We ran r²SCAN on the (113) tetragonal HfZn2Al surface (space group P4/mmm, No. 123) and found that its electron work function is 4.03 eV.